{"formula": "cubic BAs", "sg": "F-43m", "case": "neutral As vacancy, 54-atom cell", "xc": "PBE", "average nearest-neighbor outward relaxation at the defect site [Å]": 0.131, "max. displacement of host atoms [Å]": 0.131}
{"formula": "rhombohedral Cd3HgZn4Se8", "sg": "R3m", "xc": "LDA", "E_form [eV atom⁻¹]": -0.47}
{"formula": "Na3Bi", "sg": "Fm-3m", "case": "neutral Bi vacancy, 32-atom cell", "xc": "TPSS", "total spin magnetic moment of the cell [Bohr magnetons]": 1, "maximum local spin moment [Bohr magnetons]": 0.009}
{"formula": "rhombohedral NaPF6", "sg": "R-3", "case": "neutral P vacancy (V_P), 32-atom host supercell", "xc": "rVV10", "total spin magnetic moment of the cell [Bohr magnetons]": 5, "maximum local spin moment [Bohr magnetons]": 0.740}
{"formula": "trigonal Pt2Se3Te", "sg": "P3m1", "case": "two-dimensional crystal, 2 layers thick", "xc": "LDA", "remark": "doubtful", "vacuum work function [eV]": 5.08}
{"formula": "orthorhombic Ca2Sn", "case": "(001) face, slab thickness = 9.6 Å", "xc": "optB88-vdW", "vacuum work function [eV]": 3.15}
{"formula": "rhombohedral Ga2AsBi", "sg": "R3m", "case": "(11-20) face, slab thickness = 6.3 Å", "xc": "MACE-MPA-0 (machine-learned potential)", "γ_surf [J/m²]": 0.32}
{"formula": "gamma-TiCu", "sg": "P4/nmm", "xc": "r2SCAN", "a-axis lattice constant [Å]": 3.105, "cell length c [Å]": 5.872, "crystallographic density Dx [g cm⁻³]": 6.537, "mean nearest-neighbor separation [Å]": 2.583, "separation of the closest pair of atoms [Å]": 2.539, "measured": "a = 3.13, c = 5.91 Å (γ, tetragonal, X-ray powder diffraction); TiCu (amorphous): density = 6.25 g/cm³"}
{"formula": "monoclinic In2GaAlP4", "sg": "Cm", "xc": "PBEsol", "volume per atom [Å^3/atom]": 22.7}
{"formula": "cubic LiZn", "sg": "Pm-3m", "case": "(110) face, slab thickness = 8.6 Å", "xc": "PBEsol", "electronic DOS in a window of about ±0.2 eV centered on the Fermi energy [states/eV per atom]": 0.453}
{"formula": "6H-SiC", "xc": "PBE", "computed largest energy gap near the Fermi level [eV]": 2.022, "computed ε(lowest unoccupied) − ε(highest occupied) [eV]": 2.022, "measured": "band gap = 3.0 eV (6H, 300 K, indirect)"}
{"formula": "wurtzite ZnS", "sg": "P6_3mc", "xc": "GLLB-SC", "computed band gap [eV]": 3.56, "measured": "band gap = 3.91 eV (2H, 2 K, gap at Gamma)"}